Co12NiPd3 in P-6m2 / DFT-PBEsol / ρ 9.955 g/cm3 / mean distance to the closest neighbouring atom 2.442 Å / cell length a 5.073 Å / unit-cell parameter c 8.122 Å / average distance from Ni to its 12 nearest neighbors 2.552 Å / average distance from Pd to its 12 nearest neighbors 2.565 Å
Ga5N2PAs2 in R3m, (11-20) surface, 5.5 Å film / DFT-PBEsol (remark: doubtful: the cell's symmetry or starting geometry may have kept it from a lower structure) / surface energy per unit area 0.59 J m⁻²
CoNi2Cu2Al5 in P4mm, no. 99 / optPBE-vdW / D(E) averaged from about 0.2 eV below to about 0.2 eV above EF 0.336 states/eV per atom / maximum local spin moment 0.485 Bohr magnetons
Y2Ga4ScAlN8 in Amm2, no. 38 / WC (remark: doubtful: it includes the strain energy of another functional's geometry) / formation enthalpy -0.91 eV/atom
ZrCoC in P-62m, neutral Co vacancy, 27-atom cell / r²SCAN+rVV10 / D(E) averaged from about 0.4 eV below to about 0.4 eV above EF 0.265 states/eV per atom / degree of spin polarisation around EF -2.52 % / cell spin magnetic moment 9.071 Bohr magnetons / maximum local spin moment 1.345 Bohr magnetons
HoCsSe2 in R-3m / DFT-PBEsol / net magnetization 1.00 μB/atom
Hf2NiSi3 in Fmmm, no. 69 / DFT-r2SCAN / D(E) averaged from about 0.4 eV below to about 0.4 eV above EF 0.238 states/eV per atom
TaSnSe2 in P63/mmc, no. 194, V_Ta^0 defect, 32-atom supercell / vdW-DF-cx / D(E) averaged from about 0.4 eV below to about 0.4 eV above EF 0.460 states/eV per atom
B4Te3SeS4 in P1 / r²SCAN+D3(BJ) / me* 0.34 m₀
InAuNiSn in C2/m, no. 12, (010) facet, film 10.3 angstroms in thickness / SOGGA (remark: doubtful: it includes the strain energy of another functional's geometry) / surface energy per unit area 1.16 J m⁻²
Ga2Al5N7 in Imm2, no. 44, C_N defect (site 2 of 4), doped with 7.14% carbon / HISS (remark: doubtful) / calculated largest Eg near the Fermi energy 2.079 eV
Y2GaTe in R-3m, no. 166, Lu_Y defect, 1 of 14 replaced / OFR2 / D(E) averaged from about 0.4 eV below to about 0.4 eV above EF 0.473 states/eV per atom
Fe3Ir8, (100) film, about 8 Å thick ({510} on the underlying cubic axes), with Rh for the outermost Ir / DFT-r2SCAN (remark: doubtful) / electron work function 4.86 eV
In8P7Sb in R3m, neutral Sb-on-In antisite (site 7 of 8), 48-atom cell / CAM-B3LYP / calculated largest Eg near the Fermi energy 2.111 eV / calculated gap between the highest occupied and lowest unoccupied levels 2.111 eV
CaCu9Cd2 in P4/mbm, no. 127 / r²SCAN+SOC / D(E) averaged from about 0.4 eV below to about 0.4 eV above EF 0.339 states/eV per atom
Y5ScIn2N2 in I4/mmm, no. 139 / PET-MAD-S 1.6 (machine-learned potential) / B0 84 GPa